DFT results

At the r2SCAN meta-GGA level, tetragonal BaFe2P2(101) (I4/mmm) (P termination above Fe) shows a sphere-integrated magnetisation of the outermost iron atoms of 2.56 Bohr magnetons.
According to r2SCAN meta-GGA, the (010) surface of Gd4GeO8 (Pnma) (ending in half a plane of O over half a plane of Gd, half a plane of Gd, half a plane of O and O) has a sphere-integrated magnetisation of the outermost gadolinium atoms of 6.77 Bohr magnetons.
At the r2SCAN meta-GGA level, hexagonal plutonium trihydride(10-10) (P63/mmc) (half a layer of H termination above PuH2) shows a sphere-integrated magnetisation of the outermost plutonium atoms of 4.12 Bohr magnetons.
At the r2SCAN meta-GGA level, trigonal BiRu2O6(10-12) (P-31m) (O termination above Ru) shows a sphere-integrated magnetisation of the outermost ruthenium atoms of 0.28 Bohr magnetons.
According to r2SCAN meta-GGA, the (110) surface of tetragonal terbium chromate(V) (TbCrO4) (I41/amd) (2 O termination above TbCr, pattern: 1 of 2 that end so) (remark: 4f moments left out) has a sphere-integrated magnetisation of the outermost chromium atoms of 0.39 Bohr magnetons.
At the r2SCAN meta-GGA level, triclinic CrV3Se6(2-11) (P-1) (3 Se termination above CrV3) shows a sphere-integrated magnetisation of the outermost chromium atoms of 3.40 Bohr magnetons.
According to r2SCAN+U, the (001) surface of orthorhombic NiFeO(PO4) (Pnma) (2 O termination above Fe) has a sphere-integrated magnetisation of the outermost iron atoms of 3.70 Bohr magnetons and a sphere-integrated magnetisation of the outermost nickel atoms of 1.66 Bohr magnetons.
According to r2SCAN+rVV10, the (110) surface of orthorhombic cesium copper tribromide (CsCuBr3) (C2221) (Cs termination above Br) has a sphere-integrated magnetisation of the outermost copper atoms of 0.38 Bohr magnetons.